Computed values

Compound	Space group	Case	Theory	Remark	Result
Ti₃NbC₂N₂	#160	(11-20) face, 6.1 Å thick film	r2SCAN	-	E_surf 3.17 J/m2
Sc2PtSn	P4/mmm	-	PET-OMAD-S (machine-learned potential)	-	ΔHf -0.91 eV per atom
ordered Zr₀.₅Ti₀.₅SnS₄	#10	-	r2SCAN+SOC	-	average DOS within approximately ±0.4 eV of the Fermi level 0.118 states/eV per atom
VTaCSi	#164	neutral v_Ta, supercell size: 32 atoms, reference: pure elements	HSE06	doubtful: it includes the strain energy of another functional's geometry	E_f 3.18 eV
ordered ZnS₀.₇₅Se₀.₂₅	#186	-	RS-DDH	-	calculated widest DOS gap near the Fermi level EF 2.916 eV; calculated occupied-unoccupied gap 2.916 eV
In₅N₄P	#160	(11-20) face, 3.6 Å thick film	r2SCAN+D4+SOC	-	E_surf 0.99 J/m2
NbNi2Sn	Fm-3m	(110) surface, 6.5 Å film	PET-OMat-S (machine-learned potential)	-	E_surf 1.37 J/m2
Ti4Pt2SiGe3	Amm2	-	PET-MAD-S 1.6 (machine-learned potential)	-	K0 142 GPa
LaRhPF	P4/nmm	-	SG4	doubtful: it includes the strain energy of another functional's geometry	ΔHf -2.18 eV per atom
Mg9Si5	P63/m	Ca substituting for Mg (4-fold site), 1 in 18	r2SCAN	-	average DOS within approximately ±0.4 eV of the Fermi level 0.067 states/eV per atom
MoP (molybdenum monophosphide)	#156	Gd_Mo, on 1 of 18 sublattice sites	PBEsol	-	average DOS within approximately ±0.4 eV of the Fermi level 0.424 states/eV per atom; spin polarization near the Fermi level -0.72 %; total spin moment ms of the cell 6.905 Bohr magnetons; maximum atom-resolved spin moment 6.886 Bohr magnetons
Cr₃Pt₅	#65	-	PBEsol	doubtful	net magnetization 0.36 Bohr magnetons per atom